Computed values

compound	space group	case	theory	mean outward shift of the defect site's first shell of neighbours [Å]	largest shift of a host atom [Å]
GeSi11	Pmm2	neutral Si vacancy (site 3 of 7), 24-atom cell	PBE	-0.205	0.335